{"compound": "orthorhombic HfO2", "space_group": "Pca2_1, #29", "system": "point defect Mg_Hf, total magnetization (μB): 1 for q = -1, 0 for q = -2", "method": "DD-r2SCAN + one-dimensional multiphonon theory with HSE06 coupling", "remark": "one charge is never the lowest (negative U); the carrier changes its orbital on the way; from an extrapolated curve; near or past the s-wave limit, so it only shows fast capture; such values missed their lab check badly, and real capture can be far faster", "direct nonradiative multiphonon hole capture cross section at T = 300 K, initial charge state -2 [cm²]": 5.7e-13}
{"compound": "m-ZrO2", "system": "point defect N_O, O site type: 4 × Zr at mean 2.21 Å, spin polarization 1 μB at q = 0 and 0 μB at q = -1, metastable minimum used for q = 0", "method": "HSE06 + one-dimensional multiphonon theory", "remark": "one charge is never the lowest (negative U); the host also self-traps holes; from an extrapolated curve; other routes probably dominate; such values missed their lab check badly, and real capture can be far faster", "direct nonradiative multiphonon hole capture cross section at T = 300 K, initial charge state -1 [cm²]": 9.9e-16, "direct nonradiative multiphonon hole capture cross section at T = 150 K, initial charge state -1 [cm²]": 1.7e-15, "direct nonradiative multiphonon hole capture cross section at T = 450 K, initial charge state -1 [cm²]": 7.5e-16, "direct multiphonon hole capture coefficient at 300 K for the defect in charge state -1 [cm³/s]": 6.3e-09, "E_a(σ_p) near 300 K, q = -1 before capture [eV]": -0.02}
{"compound": "HfZrO4", "space_group": "Pc, #7", "system": "V_O–Si_Hf, on the O sublattice with 2 Hf and 1 Zr neighbours, average bond length 2.11 Å, total magnetization 0 μB for q = 0 and 1 μB for q = -1, in a metastable structure at q = -1", "method": "DD-r2SCAN + one-dimensional multiphonon theory with HSE06 coupling", "remark": "it has rearranged away from the named sites; such values missed their lab check badly, and real capture can be far faster", "direct multiphonon electron capture cross-section at 300 K, charge state 0 [cm²]": 1.1e-14}
{"compound": "β-Si3N4", "system": "V_N–P_Si, nitrogen site having 3 silicon neighbours, mean distance 1.74 Å, excess of spin-up over spin-down worth 0 μB at charge +2 and 1 μB at charge +1", "method": "HISS + one-dimensional multiphonon theory with HSE06 coupling", "remark": "one charge is never the lowest (negative U); one vibration describes it poorly; such values missed their lab check badly, and real capture can be far faster", "direct nonradiative multiphonon hole capture cross section at T = 300 K, initial charge state +1 [cm²]": 1.8e-19}
{"compound": "monoclinic InGaZnO4", "space_group": "P2/m, #10", "system": "N_O–Li_Zn, ordered cations, at the O site with nearest neighbours 2 Ga + 2 Zn (d_avg = 2.03 Å), spin moment 1 μB in the -1 charge state and 0 μB in the -2 charge state", "method": "HISS + one-dimensional multiphonon theory with HSE06 coupling", "remark": "the pair isn't bound at some charges; other routes probably dominate; depends on where the coupling is taken; such values missed their lab check badly, and real capture can be far faster", "direct nonradiative multiphonon hole capture cross section at T = 300 K, initial charge state -2 [cm²]": 2.2e-22}
{"compound": "alpha-Al2O3", "space_group": "R-3c, #167", "system": "H_i–Si_Al, total magnetization (μB): 0 for q = 0, 1 for q = -1", "method": "DD-r2SCAN + one-dimensional multiphonon theory with HSE06 coupling", "remark": "from an extrapolated curve; such values missed their lab check badly, and real capture can be far faster", "direct multiphonon electron capture cross-section at 300 K, charge state 0 [cm²]": 2e-14}
{"compound": "rutile TiO2", "space_group": "P4_2/mnm, #136", "system": "point defect Ir_Ti, total magnetization (μB): 2 for q = +1, 1 for q = 0", "method": "DD-r2SCAN + one-dimensional multiphonon theory with HSE06 coupling", "remark": "depends on the cell's size; the host also self-traps holes; depends on where the coupling is taken; such values missed their lab check badly, and real capture can be far faster", "direct nonradiative multiphonon hole capture cross section at T = 300 K, initial charge state 0 [cm²]": 1.4e-17}
{"compound": "bixbyite In2O3", "space_group": "Ia-3", "system": "Co on In's site, on the In site with 6 O neighbours at a mean 2.18 Å, net spin 1 μB at charge +1 and 2 μB at charge 0, in a metastable form at charge 0", "method": "HISS + one-dimensional multiphonon theory with HSE06 coupling", "remark": "a lower electronic state was found; from an extrapolated curve; other routes probably dominate; depends on where the coupling is taken; such values missed their lab check badly, and real capture can be far faster", "direct multiphonon electron capture cross-section at 300 K, charge state +1 [cm²]": 4.7e-18}